First-principles data

Formula & Case & Method & Remark & BE(Pd 3d5/2) relative to the Fermi edge with single-line experimental calibration [eV] & XPS chemical shift of Pd 3d5/2 from the substrate component [eV] \\
\hline
pristine palladium (111) substrate & surface Pd atom (bonded to 9 Pd, and to C of the adsorbate; level with the adsorbate-free surface's top heavy atom; Pd-Pd 2.76 to 2.79 Å, Pd-adsorbate C 2.22 Å) beside intact adsorbed Ru(EtCp)2, at a coverage of 0.95/nm² & PBEsol ΔSCF on r2SCAN+rVV10 geometries & its lab check passed, but had no case like this; partly dissociated, with a bond stretched by over 18% & 335.24 & 0.16 \\